First-principles data

compound	case	theory	remark	slab energy in excess of the bulk crystal divided by the total area of both surfaces [J/m²]	ΔE vs. bulk monoclinic (P21/c) [meV per cation]	absolute vacuum-level difference between the two surfaces [eV]
a free-standing (100) film of 4 cation layers cut from tetragonal (P42/nmc) Hf0.5Zr0.5O2	indexed on a 3.6 × 3.6 × 5.2 Å cell, Hf and Zr in alternate planes, bare	r²SCAN on r²SCAN+rVV10 geometries	not checked against measurements; the film left that phase as it relaxed, and what it became depends on the search	1.231	826.1	0.00